First-principles data

According to LDA, Bi2CaSr2 in Cmc2_1 (remark: doubtful: the gap is so narrow that the bands may be inverted) has a hole effective mass (harmonic mean over directions) of 0.112 m_0.

At the GGA-PBEsol level, Ti2SiGe in C2/m shows an electronic density of states near the Fermi level (within about 0.2 eV) of 0.529 states/eV per atom.

At the MACE-MPA-0 (machine-learned potential) level, double perovskite WCdBa2O6 shows a Voigt–Reuss–Hill shear modulus of 48.85 GPa, a modulus of elasticity (Hill average) of 127.7 GPa, a stiffness matrix element C11 of 178.0 GPa, a stiffness matrix element C12 of 76.04 GPa, a stiffness matrix element C44 of 47.48 GPa and a polycrystalline Poisson's ratio ν (Hill average) of 0.307.

According to GFN1-xTB (tight binding), rhombohedral graphite (C) in R-3m (+1.5% [11-20] uniaxial strain, lateral dimensions fixed) has a computed energy gap of 0.00 eV. Measurements on unstrained C (diamond, Fd-3m) find a band gap of 5.4 eV (300 K).

According to GGA-PBEsol, La2ScAlO6 in I4/m has an atomic volume of 11.9 Å³/atom.

According to PET-OMAD-S (machine-learned potential), CdCu2SiSe2Te2 in Fmm2 (ε_biax = -0.75% in the (100) plane) has a strain energy Es of 0.798 meV atom⁻¹ and an average in-plane stress (σxx + σyy)/2 (tensile > 0) of -0.717 GPa.

At the GGA-PBEsol level, MgGeS2 in P4/mmm (remark: without LO-TO splitting) shows a maximum zone-center phonon frequency (no LO-TO splitting) of 251 cm-1.

At the TPSS level, K2LiF6 in P-62m shows a computed energy gap of 0.00 eV.

According to GGA-PBEsol, PbSnCs2Se6 in P1 (ε_biax = -2% in the (001) plane) has a strain energy Es of 1.737 meV atom⁻¹ and an average in-plane stress (σxx + σyy)/2 (tensile > 0) of -0.374 GPa.

At the PBEsol+D3(BJ) level, Ba4N2S in Fd-3m shows a computed min. direct gap of 0.744 eV.

According to optB88-vdW, Cd3Ag2Au4 in C2/m has an atomic volume of 19.3 Å³/atom.

According to r2SCAN0, SnBr2I2 in C2/c has a computed min. direct gap of 4.031 eV.